Relaxed structures from a DFT study of interstitial O near the interface of amorphous Al2O3 on amorphous InGa3Zn2O8

They can include metastable forms and reference structures, such as a clean host or a free molecule. Learned potentials proposed many of the starting structures, and made any amorphous part.

A periodic cell (Al52Ga30In10O159Zn20, charge +2), relaxed in r2SCAN:
271
Lattice="11 0 0 0 11 0 0 0 25.3497" pbc="T T T"
Ga 8.341 3.876 0.219
O 7.84 9.386 0.221
O 0.264 9.911 0.281
In 2.51 3.903 0.39
Zn 7.513 0.332 0.708
Zn 3.592 0.684 0.671
O 5.596 7.179 0.73
Ga 9.56 9.114 0.913
Ga 5.527 5.227 0.97
Ga 3.385 7.321 1.02
O 5.765 3.2 1.205
O 3.661 5.456 1.166
O 8.89 5.451 1.172
In 10.914 6.192 1.192
O 1.472 7.719 1.233
O 8.996 2.818 1.603
O 2.945 2.299 1.655
Zn 10.943 2.89 1.663
O 3.281 10.11 1.723
O 0.344 1.002 1.756
Zn 1.425 9.758 1.891
O 8.961 10.56 2.135
O 6.258 0.37 2.203
O 0.708 4.522 2.345
O 9.831 7.798 2.301
Ga 6.025 2.117 2.625
O 5.97 5.501 2.819
Zn 8.256 6.4 2.774
O 3.889 7.806 2.785
Ga 10.245 0.426 3.147
O 7.225 7.994 3.102
Zn 8.72 3.689 3.256
Ga 5.587 7.283 3.334
Ga 2.781 1.992 3.429
Ga 3.828 9.86 3.446
In 7.263 10.011 3.471
O 0.357 9.886 3.588
O 4.599 2.524 3.845
O 7.258 2.529 3.935
Zn 4.704 4.566 3.89
Ga 10.649 8.165 3.903
O 2.848 0.339 4.133
Ga 1.244 4.763 4.076
O 0.836 6.743 4.127
O 9.964 1.902 4.287
O 8.677 5.242 4.335
Zn 2.753 7.136 4.314
O 5.393 9.742 4.393
O 1.727 2.926 4.573
O 3.043 5.214 4.664
O 8.627 10.731 4.91
O 2.918 8.908 5.036
Zn 1.584 10.351 5.138
Ga 8.243 1.56 5.195
O 5.129 7.205 5.165
Ga 5.356 2.393 5.566
O 5.743 4.214 5.64
O 9.958 8.1 5.583
O 0.489 4.652 5.838
Zn 10.678 2.86 5.884
Ga 4.583 8.839 5.968
O 6.587 1.138 6.076
In 7.662 4.865 6.135
Zn 0.021 6.5 6.168
Zn 4.762 5.888 6.444
O 8.682 2.913 6.514
In 2.412 3.851 6.558
In 9.127 9.654 6.688
O 0.556 10.312 6.714
O 3.951 2.378 6.763
O 4.507 10.42 6.996
O 9.328 5.836 7.157
O 7.112 9.178 7.225
Ga 6.28 10.802 7.369
O 0.918 2.461 7.462
O 1.301 7.086 7.484
O 6.376 5.958 7.618
Zn 1.522 0.604 7.772
O 3.617 5.099 7.764
O 4.233 8.006 7.784
Ga 0.836 8.777 7.817
O 8.899 0.315 8.037
O 9.135 6.197 8.406
Ga 4.426 1.895 8.475
In 8.03 2.198 8.515
O 10.105 8.958 8.546
O 6.118 1.157 8.684
Zn 2.855 6.718 8.722
Ga 3.86 9.76 8.693
In 6.2 7.815 8.769
O 3.14 0.706 8.906
Ga 5.431 4.815 8.949
O 2.041 9.49 8.941
O 7.091 3.958 9.138
Ga 0.372 2.722 9.252
O 9.644 3.192 9.583
O 5.495 9.691 9.615
O 0.267 0.86 9.717
O 4.475 3.293 9.651
Ga 9.63 10.867 9.735
O 1.6 3.962 9.843
Zn 8.616 4.892 9.948
O 4.903 6.299 9.961
Ga 9.532 7.908 9.959
O 7.763 7.445 10.075
Zn 1.922 0.026 10.39
O 8.234 0.942 10.538
Zn 6.318 0.204 10.565
O 2.072 6.932 10.601
O 9.978 6.282 10.706
Ga 3.08 3.346 10.839
O 9.851 9.478 11.028
In 0.77 5.389 11.241
O 3.036 9.787 11.313
O 2.454 1.743 11.504
In 9.207 2.448 11.729
Ga 4.486 6.371 11.769
Zn 7.923 6.453 11.881
Ga 2.209 8.289 11.89
O 5.328 1.036 12.021
O 8.21 4.478 12.024
O 3.551 4.688 12.032
O 10.977 3.522 12.079
O 6.111 6.964 12.423
Zn 3.723 0.135 12.525
Ga 1.107 1.513 12.8
O 10.335 0.984 12.852
Ga 9.909 9.165 12.88
O 3.515 7.466 12.958
O 0.664 8.34 13.013
O 8.524 7.923 13.058
O 0.708 5.638 13.328
Ga 6.192 1.873 13.374
O 2.014 0.031 13.488
O 8.048 2.117 13.573
O 6.017 3.696 13.6
Ga 6.746 8.318 13.569
Zn 4.132 4.139 13.761
Al 7.845 4.11 13.76
O 6.556 10.107 13.771
Al 0.169 4.055 13.854
O 1.384 2.776 14.041
Al 0.741 7.075 14.293
O 9.748 10.031 14.496
Ga 9.482 0.928 14.626
O 9.535 4.021 14.563
O 7.527 5.63 14.738
Al 3.777 7.515 14.799
O 4.237 5.72 14.992
O 5.533 1.403 15.096
O 5.794 7.642 15.089
O 3.43 9.312 15.085
Al 2.059 10.471 15.133
O 2.137 6.839 15.286
Al 6.487 10.889 15.322
O 10.376 7.286 15.351
O 3.327 3.452 15.504
Al 5.913 5.808 15.595
Al 8.8 6.513 15.706
Al 1.528 2.517 15.817
Al 2.565 5.151 15.847
O 8.082 0.413 15.909
O 10.581 1.918 15.893
O 0.849 4.304 15.861
O 2.35 0.954 16.04
Al 10.007 8.993 15.989
O 0.751 9.649 16.043
O 8.309 8.229 16.094
Al 4.833 2.724 16.16
Al 9.865 3.589 16.368
O 5.879 4.144 16.444
O 5.792 9.83 16.521
Al 6.639 8.233 16.734
Al 4.129 9.368 16.728
O 9.055 5.204 16.913
O 8.174 2.895 16.962
O 4.137 7.66 17.029
O 6.754 6.386 17.158
Al 7.385 4.444 17.348
Al 8.057 1.238 17.481
O 2.659 5.314 17.597
O 4.406 1.973 17.656
O 2.996 10.211 17.663
O 1.645 2.582 17.758
Al 1.245 9.639 17.769
Al 2.785 1.044 17.907
Al 2.956 6.986 18.14
O 10.274 9.129 18.086
O 10.425 3.495 18.188
O 1.497 7.973 18.247
O 6.629 0.643 18.331
Al 1.288 4.345 18.333
O 9.457 0.827 18.483
Al 0.021 1.818 18.516
O 6.939 8.557 18.463
O 1.002 0.227 18.573
O 0.223 5.748 18.612
Al 9.556 5.07 18.948
Al 7.341 6.85 18.92
Al 10.845 7.458 18.937
O 7.6 4.806 19.074
O 9.093 6.885 19.08
Al 5.229 1.589 19.206
Al 9.542 10.254 19.336
Al 6.474 10.092 19.36
O 3.495 0.968 19.665
O 4.836 9.365 19.687
O 3.557 6.81 19.775
O 6.053 2.936 20.131
O 1.978 4.25 20.06
O 6.059 6.466 20.094
O 0.559 1.91 20.237
O 8.044 10.081 20.232
Al 1.08 0.164 20.466
Al 6.238 4.722 20.517
O 5.801 0.482 20.622
Al 4.982 7.83 20.646
O 2.214 9.763 20.599
O 9.857 4.71 20.676
O 0.267 7.513 20.676
Al 3.89 10.517 20.678
Al 3.028 5.501 20.804
O 10.54 10.314 20.759
Al 1.395 3.037 21.237
O 4.455 4.625 21.396
Al 6.652 1.837 21.48
Al 0.113 5.822 21.537
Al 1.82 8.182 21.541
O 6.331 8.583 21.653
O 1.871 6.274 21.892
O 3.673 8.183 21.905
Al 7.696 9.591 21.903
O 8.332 2.351 21.973
O 7.262 4.891 22.032
Al 8.936 4.205 22.139
O 2.769 2.452 22.249
O 1.087 0.418 22.266
O 0.508 4.003 22.385
O 4.003 10.938 22.492
Al 10.713 10.192 22.587
Al 4.211 3.397 22.652
O 9.185 9.071 22.718
O 5.701 2.464 22.845
O 9.861 6.047 22.771
O 7.188 0.106 22.865
Al 2.561 0.828 23.043
O 0.903 8.843 23.042
Al 8.52 1.368 23.467
Al 6.652 5.77 23.452
O 5.074 6.405 23.452
Al 9.311 7.486 23.542
Al 4.267 7.923 23.515
Al 5.458 10.816 23.538
O 10.025 0.49 23.877
O 9.314 3.776 23.936
O 7.646 7.12 24.049
Al 0.077 3.981 24.057
O 5.441 9.151 24.16
O 4.098 3.502 24.413
O 2.145 0.556 24.699
O 2.93 8.011 24.663
Al 5.751 2.617 24.764
O 6.677 4.577 24.824
Al 1.111 8.404 24.794
O 5.179 0.878 24.917
O 7.579 1.939 24.873
O 0.954 5.18 24.992
O 10.323 7.718 24.986
O 0.563 2.613 25.071
Al 6.638 8.197 25.078
Al 0.434 0.767 25.222

A periodic cell (Al52Ga30In10O159Zn20, charge +2), relaxed in r2SCAN:
271
Lattice="11 0 0 0 11 0 0 0 25.3497" pbc="T T T"
Ga 8.384 3.818 0.181
O 7.871 9.35 0.255
O 0.301 9.867 0.302
In 2.55 3.885 0.414
Zn 7.575 0.306 0.706
Zn 3.617 0.64 0.688
O 5.616 7.178 0.756
Ga 9.601 9.059 0.928
Ga 5.583 5.222 0.951
Ga 3.465 7.303 1.028
O 5.812 3.173 1.215
O 3.718 5.422 1.229
O 8.96 5.367 1.154
In 10.982 6.151 1.234
O 1.535 7.68 1.226
O 9.076 2.706 1.513
Zn 0.018 2.84 1.647
O 2.995 2.273 1.678
O 0.436 0.954 1.756
O 3.32 10.094 1.792
Zn 1.475 9.645 1.909
O 6.3 0.32 2.199
O 9.011 10.513 2.156
O 0.791 4.452 2.349
O 9.87 7.75 2.33
Ga 6.074 2.068 2.618
Zn 8.295 6.374 2.695
O 6.031 5.487 2.815
O 3.945 7.785 2.828
Ga 10.348 0.34 3.115
Zn 8.796 3.619 3.12
O 7.274 7.943 3.157
Ga 2.795 1.961 3.445
Ga 5.631 7.25 3.385
Ga 3.875 9.859 3.512
In 7.303 9.963 3.463
O 0.398 9.783 3.613
Zn 4.696 4.499 3.728
O 4.642 2.495 3.841
O 7.356 2.478 3.884
O 0.934 6.691 3.944
Ga 10.676 8.044 3.978
Ga 1.245 4.799 4.1
O 2.87 0.33 4.199
O 8.881 5.17 4.169
O 10.049 1.771 4.275
Zn 2.755 7.153 4.307
O 5.443 9.74 4.461
O 1.775 2.949 4.588
O 3.159 5.214 4.739
O 8.593 10.637 4.982
Ga 8.311 1.48 5.147
O 2.972 8.884 5.108
O 5.229 7.219 5.247
Zn 1.593 10.303 5.155
O 5.901 4.229 5.548
Ga 5.405 2.454 5.56
O 10.031 7.995 5.673
Zn 10.771 2.81 5.811
O 0.529 4.666 5.859
In 7.953 4.735 5.954
Ga 4.629 8.828 6.05
O 6.62 1.201 6.072
Zn 4.686 5.709 6.191
O 8.798 2.785 6.456
In 2.397 3.839 6.587
Zn 10.75 6.322 6.597
In 9.121 9.595 6.747
O 0.531 10.267 6.712
O 4.004 2.454 6.771
O 4.505 10.45 7.038
O 6.492 5.916 7.288
Ga 6.27 10.902 7.338
O 9.197 5.56 7.385
O 7.127 9.332 7.45
O 0.92 2.46 7.477
O 1.377 7.02 7.467
O 7.159 7.005 7.493
Zn 1.388 0.576 7.813
O 3.755 5.093 7.755
Ga 0.835 8.706 7.775
O 4.305 8.063 7.908
O 8.932 0.336 8.108
Ga 4.377 1.874 8.469
In 8.021 2.26 8.455
O 10.101 8.783 8.468
O 6.101 1.22 8.693
Zn 2.921 6.774 8.694
Ga 3.807 9.822 8.727
O 7.003 4.138 8.785
O 3.068 0.714 8.899
O 1.989 9.472 8.943
Ga 5.253 4.722 9.004
Ga 0.307 2.787 9.242
Zn 8.818 5.215 9.236
In 6.134 8.013 9.174
O 9.572 3.3 9.532
O 0.21 0.924 9.746
O 4.434 3.209 9.735
Ga 9.538 0.01 9.846
O 1.609 3.962 9.818
O 5.365 9.822 9.819
O 4.962 6.272 9.936
O 7.853 7.182 10.007
Ga 9.544 7.925 9.981
O 10.252 6.273 10.234
Zn 1.844 0.041 10.398
Zn 6.26 0.38 10.623
O 8.154 1.105 10.569
O 2.361 6.902 10.715
Ga 3.007 3.297 10.897
O 9.73 9.52 11.001
In 0.816 5.42 11.226
O 2.968 9.832 11.331
O 2.382 1.707 11.534
In 9.139 2.648 11.718
Ga 4.246 6.435 11.716
Zn 7.7 6.329 11.828
O 3.49 4.674 12.039
Ga 2.179 8.355 11.972
O 5.239 1.125 12.084
O 10.973 3.587 12.053
O 8.139 4.5 12.122
O 5.936 7.094 12.273
Zn 3.653 0.172 12.561
O 10.238 1.063 12.802
Ga 1.022 1.493 12.825
O 8.407 7.894 12.949
Ga 9.791 9.131 12.874
O 0.564 8.321 12.957
O 3.424 7.508 13.062
O 0.714 5.661 13.309
Ga 6.147 1.913 13.438
O 1.926 0.008 13.512
Ga 6.639 8.322 13.518
O 7.999 2.148 13.618
O 5.966 3.729 13.675
Al 7.806 4.122 13.834
Zn 4.09 4.178 13.782
O 6.512 10.118 13.767
Al 0.156 4.082 13.851
O 1.358 2.781 14.025
Al 0.712 7.089 14.288
O 9.704 10.047 14.455
Ga 9.417 0.964 14.594
O 9.521 4.051 14.568
O 7.481 5.652 14.766
Al 3.729 7.537 14.887
O 4.187 5.737 15.032
O 5.499 1.406 15.141
O 5.764 7.647 15.083
O 3.396 9.346 15.12
Al 2.019 10.488 15.17
O 2.072 6.856 15.329
O 10.321 7.311 15.304
Al 6.458 10.888 15.329
O 3.289 3.46 15.516
Al 5.87 5.819 15.627
Al 8.765 6.526 15.72
Al 1.496 2.529 15.812
O 0.818 4.314 15.835
O 8.059 0.403 15.911
O 10.549 1.929 15.861
Al 2.519 5.162 15.863
Al 9.967 9.018 15.965
O 2.322 0.975 16.05
O 8.287 8.249 16.097
O 0.697 9.668 16.054
Al 4.795 2.74 16.187
Al 9.849 3.598 16.368
O 5.844 4.159 16.482
O 5.766 9.831 16.531
Al 6.624 8.246 16.741
Al 4.101 9.394 16.764
O 8.15 2.898 16.945
O 9.033 5.213 16.915
O 4.086 7.67 17.007
O 6.731 6.405 17.17
Al 7.369 4.444 17.361
Al 8.038 1.241 17.481
O 2.634 5.315 17.609
O 4.371 1.982 17.68
O 2.947 10.224 17.676
O 1.613 2.595 17.766
Al 1.194 9.644 17.789
Al 2.751 1.056 17.927
Al 2.926 6.989 18.149
O 10.261 9.138 18.117
O 10.396 3.498 18.191
O 6.61 0.646 18.333
O 1.473 7.979 18.255
Al 1.28 4.35 18.369
O 9.437 0.841 18.492
Al 10.997 1.831 18.548
O 6.929 8.566 18.469
O 0.973 0.24 18.591
O 0.21 5.747 18.62
Al 7.333 6.862 18.931
Al 9.546 5.072 18.963
Al 10.83 7.458 18.966
O 7.597 4.8 19.082
O 9.08 6.884 19.094
Al 5.212 1.587 19.219
Al 6.466 10.095 19.38
Al 9.537 10.27 19.355
O 3.473 0.965 19.685
O 4.821 9.367 19.67
O 3.553 6.809 19.771
O 6.049 2.931 20.137
O 1.997 4.246 20.073
O 6.053 6.46 20.098
O 8.042 10.086 20.242
O 0.559 1.918 20.261
Al 1.077 0.167 20.485
Al 6.24 4.717 20.525
O 5.796 0.479 20.627
Al 4.99 7.839 20.642
O 2.2 9.755 20.606
O 9.872 4.698 20.683
O 0.265 7.507 20.696
Al 3.877 10.501 20.681
Al 3.041 5.505 20.819
O 10.531 10.33 20.781
Al 1.423 3.032 21.252
O 4.465 4.62 21.408
Al 6.657 1.829 21.478
Al 1.825 8.164 21.544
Al 0.13 5.816 21.55
O 6.335 8.576 21.649
O 1.887 6.266 21.913
O 3.684 8.179 21.903
Al 7.706 9.564 21.907
O 8.34 2.329 21.963
O 7.278 4.876 22.035
Al 8.953 4.187 22.136
O 1.1 0.41 22.288
O 2.79 2.441 22.271
O 0.543 4.003 22.392
O 4.017 10.92 22.494
Al 10.724 10.17 22.599
Al 4.228 3.396 22.667
O 9.197 9.043 22.731
O 9.873 6.018 22.79
O 7.205 0.084 22.87
O 5.714 2.452 22.852
Al 2.583 0.81 23.053
O 0.92 8.826 23.056
Al 8.542 1.345 23.456
Al 6.67 5.76 23.451
O 5.094 6.383 23.483
Al 4.297 7.904 23.503
Al 5.475 10.796 23.536
Al 9.334 7.461 23.56
O 10.039 0.457 23.896
O 9.356 3.716 23.914
Al 0.118 3.947 24.06
O 7.667 7.102 24.067
O 5.462 9.137 24.169
O 4.13 3.496 24.433
O 2.186 0.502 24.709
O 2.975 7.99 24.671
Al 5.768 2.587 24.768
O 6.716 4.561 24.827
Al 1.15 8.368 24.795
O 5.19 0.856 24.921
O 7.59 1.912 24.861
O 0.991 5.142 25.01
O 10.356 7.676 25.006
O 0.617 2.569 25.059
Al 6.654 8.185 25.08
Al 0.476 0.719 25.224

A periodic cell (Al52Ga30In10O159Zn20, charge -1, net moment 1 μB), relaxed in r2SCAN:
271
Lattice="11 0 0 0 11 0 0 0 25.3497" pbc="T T T"
Ga 8.382 3.907 0.212
O 7.871 9.377 0.228
O 0.298 9.903 0.285
In 2.529 3.899 0.409
Zn 7.585 0.347 0.714
Zn 3.621 0.662 0.691
O 5.607 7.184 0.725
Ga 9.592 9.097 0.925
Ga 5.549 5.233 0.965
Ga 3.441 7.333 1.028
O 8.945 5.473 1.133
O 5.774 3.196 1.202
O 3.686 5.456 1.169
O 1.516 7.723 1.213
In 10.978 6.191 1.253
O 9.028 2.817 1.567
O 2.978 2.289 1.662
Zn 10.97 2.876 1.682
O 0.368 0.988 1.767
O 3.299 10.105 1.763
Zn 1.444 9.716 1.919
O 8.99 10.568 2.123
O 6.261 0.37 2.153
O 0.779 4.486 2.343
O 9.858 7.805 2.322
Ga 6.031 2.11 2.628
Zn 8.285 6.398 2.745
O 5.988 5.512 2.809
O 3.92 7.802 2.806
O 7.243 7.997 3.076
Ga 10.283 0.39 3.172
Zn 8.753 3.635 3.255
Ga 2.796 2.016 3.444
Ga 5.612 7.289 3.367
In 7.26 10.018 3.43
Ga 3.832 9.875 3.502
O 0.38 9.848 3.61
O 4.619 2.544 3.858
O 7.302 2.478 3.89
Zn 4.713 4.571 3.861
O 0.915 6.738 3.911
Ga 10.681 8.108 3.96
O 2.833 0.363 4.147
Ga 1.259 4.83 4.101
O 9.977 1.865 4.287
O 8.715 5.224 4.254
Zn 2.742 7.202 4.35
O 5.421 9.776 4.399
O 1.779 2.995 4.57
O 3.108 5.283 4.722
O 8.593 10.689 4.901
O 2.985 8.949 5.076
Ga 8.229 1.521 5.216
O 5.221 7.249 5.205
Zn 1.605 10.372 5.199
Ga 5.338 2.464 5.614
O 5.79 4.272 5.605
O 9.973 8.036 5.621
O 0.465 4.683 5.818
Zn 10.611 2.903 5.894
O 6.536 1.175 6.048
In 7.722 4.927 6.11
Ga 4.704 8.898 6.057
Zn 4.616 5.878 6.323
O 8.666 2.898 6.464
Zn 10.649 6.315 6.524
In 2.327 3.826 6.609
In 8.927 9.534 6.669
O 0.447 10.34 6.666
O 3.948 2.462 6.811
O 6.86 9.142 7.127
O 4.499 10.495 7.059
O 9.041 5.802 7.346
O 1.214 7.054 7.418
Ga 6.319 10.897 7.414
O 0.841 2.466 7.453
O 6.145 6.079 7.595
O 3.535 5.154 7.738
Ga 0.636 8.731 7.679
O 4.144 8.044 7.775
O 8.538 0.334 7.874
Zn 1.331 0.561 7.916
Ga 4.326 1.845 8.528
In 7.917 2.332 8.49
O 9.935 8.903 8.451
O 6.038 1.186 8.744
O 6.926 4.178 8.729
Zn 2.755 6.837 8.693
Ga 3.678 9.875 8.713
O 1.846 9.467 8.818
Ga 5.176 4.867 8.89
In 6.07 7.931 8.917
O 2.995 0.714 8.952
Ga 0.228 2.773 9.221
Zn 8.695 5.359 9.167
O 9.54 3.445 9.442
O 10.982 0.873 9.598
O 4.374 3.317 9.648
Ga 9.224 10.895 9.658
O 1.507 4.011 9.78
O 7.662 6.989 9.832
O 5.17 9.634 9.775
O 4.768 6.334 9.966
Ga 9.157 8.171 10.038
O 7.912 9.64 10.111
O 8.148 1.275 10.45
Zn 1.063 10.389 10.433
O 9.94 6.478 10.462
O 2.045 6.942 10.617
Zn 6.421 10.939 10.619
Ga 2.967 3.437 10.824
O 10.325 9.564 11.048
In 0.598 5.507 11.111
O 2.69 9.821 11.241
O 2.444 1.874 11.579
In 9.137 2.609 11.652
Zn 7.956 6.28 11.73
Ga 4.519 6.357 11.786
O 10.956 3.59 11.933
Ga 2.213 8.237 11.947
O 5.359 0.929 11.982
O 3.561 4.714 12.046
Zn 3.566 0.259 12.156
O 8.204 4.434 12.177
O 6.172 6.902 12.392
Ga 1.109 1.559 12.823
O 8.586 7.918 12.844
Ga 10.014 9.133 12.837
O 10.31 1.15 12.85
O 3.584 7.493 12.963
O 0.742 8.323 13.14
Ga 6.166 1.799 13.343
O 0.598 5.655 13.284
O 1.99 0.081 13.481
Ga 6.829 8.259 13.5
O 8.014 2.081 13.631
O 5.981 3.622 13.663
Al 0.049 4.053 13.656
Zn 4.111 4.105 13.748
Al 7.817 4.035 13.85
O 6.657 10.042 13.771
O 1.282 2.879 14.079
Al 0.735 7.015 14.339
O 9.771 10.031 14.433
Ga 9.469 0.944 14.583
O 9.565 3.983 14.605
O 7.547 5.585 14.787
Al 3.803 7.493 14.799
O 4.266 5.694 15.002
O 5.555 1.344 15.102
O 5.827 7.614 15.063
O 3.4 9.277 15.093
Al 2.053 10.47 15.097
O 2.16 6.76 15.275
Al 6.532 10.846 15.3
O 10.37 7.26 15.389
O 3.342 3.414 15.495
Al 5.932 5.787 15.606
Al 1.494 2.502 15.841
Al 8.794 6.49 15.77
O 8.124 0.353 15.924
O 10.592 1.887 15.923
Al 2.63 5.11 15.892
Al 10.005 9.002 15.938
O 2.343 0.945 16.031
O 0.74 9.655 16.038
Al 4.861 2.683 16.137
O 8.309 8.23 16.067
O 0.924 4.278 16.163
Al 9.902 3.554 16.399
O 5.887 4.12 16.47
O 5.793 9.815 16.499
Al 6.632 8.222 16.716
Al 4.128 9.37 16.713
O 9.07 5.162 16.942
O 8.181 2.856 16.958
O 4.178 7.66 17.027
O 6.79 6.376 17.155
Al 7.401 4.4 17.365
Al 8.084 1.197 17.481
O 4.428 1.944 17.646
O 2.768 5.312 17.634
O 2.997 10.2 17.659
O 1.662 2.517 17.812
Al 1.241 9.624 17.763
Al 2.8 1.025 17.907
O 10.299 9.108 18.108
O 10.411 3.452 18.227
Al 1.288 4.345 18.209
Al 3.002 6.989 18.155
O 1.527 7.957 18.223
O 6.649 0.613 18.33
O 6.955 8.547 18.445
O 9.472 0.805 18.505
O 1 0.189 18.605
Al 0.043 1.796 18.553
O 0.233 5.738 18.567
Al 9.585 5.055 18.948
Al 7.361 6.846 18.918
Al 10.873 7.437 18.94
O 7.612 4.782 19.083
O 9.106 6.867 19.076
Al 5.252 1.56 19.201
Al 6.495 10.067 19.372
Al 9.572 10.232 19.353
O 3.526 0.94 19.664
O 4.855 9.354 19.682
O 3.571 6.827 19.799
O 1.971 4.256 20.029
O 6.071 2.92 20.121
O 6.072 6.454 20.08
O 8.07 10.053 20.233
O 0.574 1.881 20.274
Al 1.091 0.139 20.49
Al 6.252 4.711 20.511
O 5.84 0.472 20.626
O 2.223 9.742 20.601
O 9.887 4.711 20.679
O 0.303 7.499 20.667
Al 5.018 7.832 20.665
Al 3.897 10.481 20.679
Al 3.031 5.488 20.788
O 10.546 10.31 20.79
Al 1.414 3.051 21.216
O 4.468 4.606 21.368
Al 6.671 1.834 21.475
Al 0.153 5.832 21.53
Al 1.845 8.145 21.536
O 6.364 8.555 21.661
O 1.912 6.244 21.923
O 3.699 8.206 21.911
Al 7.714 9.561 21.903
O 8.351 2.344 21.971
O 7.285 4.886 22.028
Al 8.97 4.215 22.139
O 2.785 2.449 22.239
O 1.118 0.382 22.293
O 0.528 3.988 22.39
O 4.027 10.94 22.486
Al 4.224 3.402 22.647
Al 10.735 10.167 22.605
O 9.203 9.054 22.736
O 5.721 2.474 22.837
O 9.89 6.041 22.771
O 7.211 0.09 22.867
Al 2.589 0.829 23.049
O 0.923 8.813 23.047
Al 6.665 5.77 23.446
O 5.087 6.38 23.441
Al 8.538 1.355 23.462
Al 4.302 7.904 23.508
Al 5.479 10.802 23.535
Al 9.339 7.47 23.562
O 10.042 0.479 23.887
O 9.341 3.77 23.929
Al 0.106 3.977 24.063
O 7.668 7.109 24.06
O 5.461 9.147 24.172
O 4.111 3.502 24.409
O 2.178 0.557 24.708
O 2.971 8.01 24.663
Al 5.767 2.612 24.763
O 6.704 4.576 24.824
Al 1.146 8.388 24.797
O 5.176 0.881 24.894
O 7.591 1.928 24.86
O 0.974 5.174 25.006
O 10.354 7.709 25.001
O 0.586 2.603 25.075
Al 6.661 8.197 25.082
Al 0.465 0.757 25.237
